At the Boltzmann equation in PET-MAD, on a structure that the potential relaxed and DFT didn't level, Si3O4NCl in Cm (temperature: 300) shows a share of the lattice thermal conductivity that is tunnelling between modes at 300 K by the Boltzmann equation in a learned potential of 1 %, a share of the heat-carrying phonons' scattering that is by four-phonon collisions at 300 K by the Boltzmann equation in a learned potential of 13 % and a free path beyond which half of the heat is carried at 300 K by the Boltzmann equation in a learned potential of 23.0 nm.
According to the Bethe-Salpeter equation (on r2SCAN's bands), NbO2Cl in P21/m has a binding energy of the lowest singlet exciton by the Bethe-Salpeter equation of 0.405 eV, a height of the first bright exciton above the lowest singlet of 0.000 meV, a separation of the lowest singlet from the first that isn't dark of 0.000 meV, a total oscillator strength of the first bright exciton of 0.11 per nm³, a best-polarised oscillator strength of the first bright exciton of 0.3 per nm³ and a height of the lowest singlet exciton above the lowest triplet of 23.7 meV.
At the optB86b-vdW level, SbTe3 in R-3m shows a volume of 32.5 Å³/atom.
At the r2SCAN level, LaBC5 in Amm2 shows an energy of formation of -0.24 eV/atom.
According to r2SCAN, ZrVO3(PO4) in P21/c has a volume of 18.7 Å³/atom.
At the r2SCAN+rVV10, for its lowest face level, Cs4PtAu3 intermetallic in C2/m shows a surface energy of 0.30 J/m² and a work function of 1.50 eV.
According to r2SCAN, Rb2BiCl3F2 in P21/m has an electronic permittivity of 2.98.
According to scattering in proportion to the density of states in r2SCAN with spin-orbit coupling, Hg3TeS2 in Imm2 (temperature: 300, doping: 20) has a Seebeck coefficient with 10²⁰ electrons per cm³ at 300 K, with scattering in proportion to the density of states of -3 μV/K and a Seebeck coefficient with 10²⁰ holes per cm³ at 300 K, with scattering in proportion to the density of states of 41 μV/K.
At the r2SCAN, of the electrons alone, at long wavelengths level, the potassium strontium beryllium fluoride K2SrBe2F8 in R-3m shows a birefringence of 0.007 and a refractive index of 1.429.
At the r2SCAN level, the indium tin chloride InSn2Cl5 in I4/mcm shows an electron mass in the lightest direction of 0.43 mₑ, an electron mass in the heaviest direction of 45.54 mₑ, a density-of-states mass of the electrons of 1.77 mₑ, an electrons' distance to the next band at their edge of 0.53 eV, an electrons' least distance to the next band, among the states near their edge of 0.22 eV and a hole mass in the lightest direction of 1.72 mₑ.
According to a model fitted to full electron-phonon transport (PBEsol, on bands fitted to HSE06's, with spin-orbit coupling), 6H-lead(II) iodide in P3m1 has a best power factor with electrons, as a mean over directions, by a model fitted to full matrix elements of 3.3 μW/(cm K²).
According to r2SCAN+rVV10 with independent particles and HSE06's gap, at 589 nm, Hg3Ta2O2F8 in P1 has a birefringence at 589 nm, if that lies below the direct gap of 1.728 and a refractive index at 589 nm, if that lies below the direct gap of 2.56.
At the r2SCAN level, Na2H(OH) in R3m shows a largest coupling of a longitudinal thickness vibration of 23.1 % and a largest longitudinal piezoelectric stress coefficient of 0.63 C/m².
At the a learned potential, quasi-harmonic to first order, on a structure that the potential relaxed and DFT didn't level, the manganese aluminum boride Mn4AlB4 in Immm shows a thermal expansion along c at 300 K by a learned potential of 10.2 10⁻⁶/K.
According to r2SCAN+rVV10, BaIr in P63/mmc (wavelength: 633, thickness: 10) has a chroma C* of 6, a share of sunlight that a flat surface absorbs of 53 %, a share of daylight that a film 10 nm thick passes of 50 % and a width of the hyperbolic range of photon energy of 1.54 eV.
According to r2SCAN+rVV10, the thallium lanthanum sulfide TlLaS2 in R-3m has a static permittivity of 21.1.
At the r2SCAN level, YCdPb in I4/mmm shows a volume of 26.4 Å³/atom.
According to r2SCAN, the beryllium molybdenum oxide BeMo2O7 in C2 has a calculated band gap of 2.52 eV.
At the r2SCAN+rVV10 level, KCrMoS4 in Pm shows a calculated band gap of 0.00 eV.
According to r2SCAN+rVV10, Rb2Ge2Se5 in Cmcm has a calculated Kane energy of the transition across the least direct gap of 0.00 eV.
According to r2SCAN with independent particles and HSE06's gap, at long wavelengths, GaGeP in Pmn21 (gap: HSE06, wavelength: 589, thickness: 500) has a long-wave refractive index by independent particles of 3.31 and a long-wave birefringence by independent particles of 0.045.
At the r2SCAN level, PdAuAl4 intermetallic in I41/amd shows a calculated band gap of 0.00 eV.
At the r2SCAN level, Cs3AsO4 (cesium orthoarsenate) in Imm2 shows a density of 4.66 g/cm³ and a cohesive energy of 3.86 eV/atom.
According to r2SCAN+rVV10, from the Fermi surface, PdBi intermetallic in P63/mmc has a mean plasma frequency of 7.20 eV.
According to r2SCAN, LiCaBO3 (lithium calcium borate) in P63/m has a highest vibration at Γ, without the longitudinal shift of 1228 cm⁻¹, a frequency of the strongest infrared line of 1215 cm⁻¹, a share of the strongest infrared line in the strength of all of 59 %, a strength of the strongest infrared line of 2453 km/mol per formula unit and a strength per volume of all the infrared lines of 60.70 km/mol per Å³.
According to r2SCAN, Heusler ScNi2Ga has an energy of formation of -0.56 eV/atom.
At the r2SCAN+rVV10 level, the titanium iridium phosphide TiIrP in F-43m (remark: without LO-TO splitting) shows a top optical phonon of 297 cm-1.
According to r2SCAN with independent particles and G0W0's gap, at long wavelengths, the barium gallium tin hydride BaGaSnH in P3m1 has a long-wave birefringence by independent particles of 0.856 and a long-wave refractive index by independent particles of 3.79.
At the HSE06 level, Na2Pd(CN)4 in I41/a shows a volume of 17.5 Å³/atom.
According to r2SCAN, the cesium magnesium gallium germanide CsMg4Ga2Ge2 in P4/mmm has a volume of 23.2 Å³/atom.
At the HSE06 level, SmSCl in Pmmn (remark: 4f levels left out) shows a calculated least direct gap of 3.68 eV.
At the r2SCAN, from the optical spectrum level, the lithium zirconium sulfide Li2Zr5S8 in C2/m shows a plasma energy of the free electrons of 2.59 eV.